First-principles data

the aqueous cleavage of the In-As bond of InCl2(H2O)-AsH2 (a cluster model of InAs) by H3PO4, 3 further explicit waters, etchant at 1 mol/L, a path on which the metal first binds the new group by PBE0-D3(BJ)/SMD//B3LYP-D4 (remark: this method missed its lab check; the change with temperature is unreliable; the metal has fewer neighbors than in many solids, so may react far more easily than its film; the metal may hold too few waters; ωB97M-V's barriers on metals are below measured ones) => log10 of the Eyring rate per bond in s⁻¹ (80 °C, 1 mol/L of etchant) 1.4, log10 of the Eyring rate per bond in s⁻¹ (160 °C, 1 mol/L of etchant) 2.5
the aqueous cleavage of the Si-H bond of Si(SiH3)3-H (a cluster model of silicon) by HF, 4 further explicit waters, etchant at 1 mol/L, associative path by PBE0-D3(BJ)/SMD//B3LYP-D4 (remark: this method missed its lab check; the change with temperature is unreliable) => log10 of the Eyring rate per bond in s⁻¹ (80 °C, 1 mol/L of etchant) -1.8
aqueous cleavage of the Ge-H bond of GeH2(GeH3)-H (a cluster model of germanium) by HF with H3O⁺, 3 further explicit waters, etchant at 1 mol/L, its parts already together, direct path with no adduct by LC-ωPBE-D3(BJ)/SMD//B3LYP-D4 (remark: this method missed its lab check; the change with temperature is unreliable; ωB97M-V's barriers for Ge and SiGe are far above those from measured etch rates) => log10 of the Eyring rate per bond in s⁻¹ (80 °C, 1 mol/L of preassociated etchant) -8.9
wet chemical oxidation of the Si-Si bond in silicon (cluster model Si(SiH3)F2-SiH3) by aqueous HO2⁻, 1 further explicit water, etchant at 1 mol/L, multistep oxidation by r2SCAN-D4/SMD//B3LYP-D4 (remark: this method missed its lab check; the change with temperature is unreliable; with so few waters the barrier may be far off) => log10 of the Eyring rate per bond in s⁻¹ (80 °C, 1 mol/L of etchant) 8.6